Calculated properties

Task: estimate the r2SCAN result for In6 Pt1 Y1 [P4/mmm].
Answer: colour CIELAB (L*) 84, colour CIELAB (a*) 1, colour CIELAB (b*) -2 and colour CIELAB (C*) 2

Q: What does r2SCAN give for Cr1 Fe1 Mn1 Sb1 [F-43m]?
A: The colour CIELAB (L*) is 73, the colour CIELAB (a*) is 5, the colour CIELAB (b*) is -4 and the colour CIELAB (C*) is 7.

Task: estimate the r2SCAN result for Ag2 Ga7 [P-31m].
Answer: colour CIELAB (L*) 93, colour CIELAB (a*) 0.00, colour CIELAB (b*) 0.00 and colour CIELAB (C*) 0.00

Task: estimate the r2SCAN result for Al2 Ba3 In4 [C2/m].
Answer: colour CIELAB (L*) 65, colour CIELAB (a*) -5, colour CIELAB (b*) -14 and colour CIELAB (C*) 15

Q: What does r2SCAN give for Al3 Pd2 Rh1 [P4/mmm]?
A: The colour CIELAB (L*) is 75, the colour CIELAB (a*) is 5, the colour CIELAB (b*) is 26 and the colour CIELAB (C*) is 26.

Q: What does r2SCAN give for Al6 Re1 [Cmcm]?
A: The colour CIELAB (L*) is 79, the colour CIELAB (a*) is 2, the colour CIELAB (b*) is -1 and the colour CIELAB (C*) is 2.

Q: What does r2SCAN give for Mg2PdAgAu4 [P4/mmm]?
A: The colour CIELAB (L*) is 83, the colour CIELAB (a*) is 6, the colour CIELAB (b*) is 3 and the colour CIELAB (C*) is 7.

Q: What does r2SCAN give for SrIr2In5 [Immm]?
A: The colour CIELAB (L*) is 81, the colour CIELAB (a*) is -6, the colour CIELAB (b*) is 11 and the colour CIELAB (C*) is 12.

Q: What does r2SCAN give for Al1 Ir3 Sc4 [P4/mmm]?
A: The colour CIELAB (L*) is 72, the colour CIELAB (a*) is 7, the colour CIELAB (b*) is 14 and the colour CIELAB (C*) is 16.

Q: What does r2SCAN give for TaRh2 [C2/m]?
A: The colour CIELAB (L*) is 80, the colour CIELAB (a*) is 0.00, the colour CIELAB (b*) is -1 and the colour CIELAB (C*) is 1.

Q: What does r2SCAN give for Ir1 P2 Zr6 [P-62m]?
A: The colour CIELAB (L*) is 80, the colour CIELAB (a*) is -1, the colour CIELAB (b*) is 4 and the colour CIELAB (C*) is 4.

Task: estimate the r2SCAN result for Al2 Cr1 Rh1 [Fm-3m].
Answer: colour CIELAB (L*) 70, colour CIELAB (a*) -1, colour CIELAB (b*) 0.00 and colour CIELAB (C*) 1

Q: What does r2SCAN give for Ac1 N1 P1 Ru1 [P4/nmm]?
A: The colour CIELAB (L*) is 61, the colour CIELAB (a*) is 2, the colour CIELAB (b*) is -4 and the colour CIELAB (C*) is 5.

Task: estimate the r2SCAN result for As3 Rh6 Si1 Sr1 [P-6m2].
Answer: colour CIELAB (L*) 77, colour CIELAB (a*) 2, colour CIELAB (b*) -2 and colour CIELAB (C*) 3

Task: estimate the r2SCAN result for Cu6 Ge1 Se8 Ti1 [F-43m].
Answer: colour CIELAB (L*) 65, colour CIELAB (a*) -6, colour CIELAB (b*) -6 and colour CIELAB (C*) 8

Q: What does r2SCAN give for Ag4 Ca2 La1 Sr1 [R-3m]?
A: The colour CIELAB (L*) is 73, the colour CIELAB (a*) is -3, the colour CIELAB (b*) is -3 and the colour CIELAB (C*) is 4.

Task: estimate the r2SCAN+rVV10 result for La8 S3 Se4 Si1 [R-3m].
Answer: colour CIELAB (L*) 53, colour CIELAB (a*) 2, colour CIELAB (b*) 2 and colour CIELAB (C*) 2

Task: estimate the r2SCAN result for Ca5Pd6In [Immm].
Answer: colour CIELAB (L*) 81, colour CIELAB (a*) 4, colour CIELAB (b*) 11 and colour CIELAB (C*) 12

Task: estimate the r2SCAN result for Au3 Ba2 Zn6 [P-62m].
Answer: colour CIELAB (L*) 86, colour CIELAB (a*) -2, colour CIELAB (b*) 5 and colour CIELAB (C*) 5

Q: What does r2SCAN give for Ca5 Cd3 [P4/mmm]?
A: The colour CIELAB (L*) is 83, the colour CIELAB (a*) is 8, the colour CIELAB (b*) is 20 and the colour CIELAB (C*) is 21.

Task: estimate the r2SCAN+rVV10 result for Cm2Sb [I4/mmm].
Answer: colour CIELAB (L*) 70, colour CIELAB (a*) 2, colour CIELAB (b*) -2 and colour CIELAB (C*) 3

Q: What does r2SCAN give for Au1 In1 Y1 [P6_3/mmc]?
A: The colour CIELAB (L*) is 83, the colour CIELAB (a*) is 0.00, the colour CIELAB (b*) is 3 and the colour CIELAB (C*) is 3.

Q: What does r2SCAN give for Sc4Pt2Al [R-3m]?
A: The colour CIELAB (L*) is 71, the colour CIELAB (a*) is 6, the colour CIELAB (b*) is 6 and the colour CIELAB (C*) is 8.

Q: What does r2SCAN give for Pt8Ge2B [C2/m]?
A: The colour CIELAB (L*) is 78, the colour CIELAB (a*) is 2, the colour CIELAB (b*) is 3 and the colour CIELAB (C*) is 4.

Task: estimate the r2SCAN result for C3 N1 Zr4 [R-3m].
Answer: colour CIELAB (L*) 67, colour CIELAB (a*) -5, colour CIELAB (b*) -2 and colour CIELAB (C*) 5

Task: estimate the r2SCAN result for Ru6 Sc5 V1 [Cmmm].
Answer: colour CIELAB (L*) 78, colour CIELAB (a*) -2, colour CIELAB (b*) 2 and colour CIELAB (C*) 3

Q: What does r2SCAN give for Ag1 Cu1 Zn4 [P4/mmm]?
A: The colour CIELAB (L*) is 84, the colour CIELAB (a*) is -1, the colour CIELAB (b*) is -1 and the colour CIELAB (C*) is 2.

Task: estimate the r2SCAN result for thiospinel NiCo2S4.
Answer: colour CIELAB (L*) 78, colour CIELAB (a*) -5, colour CIELAB (b*) 6 and colour CIELAB (C*) 8

Q: What does r2SCAN give for PtSn5 [I4/mcm]?
A: The colour CIELAB (L*) is 87, the colour CIELAB (a*) is 0.00, the colour CIELAB (b*) is 1 and the colour CIELAB (C*) is 1.

Task: estimate the r2SCAN result for UPSe [P4/nmm].
Answer: colour CIELAB (L*) 63, colour CIELAB (a*) 9, colour CIELAB (b*) 1 and colour CIELAB (C*) 9

Task: estimate the r2SCAN result for Al7 La2 Zn1 [P4mm].
Answer: colour CIELAB (L*) 82, colour CIELAB (a*) 1, colour CIELAB (b*) -1 and colour CIELAB (C*) 1

Task: estimate the r2SCAN result for C1 Co1 Ga1 Y2 [P4/mmm].
Answer: colour CIELAB (L*) 77, colour CIELAB (a*) -1, colour CIELAB (b*) 1 and colour CIELAB (C*) 2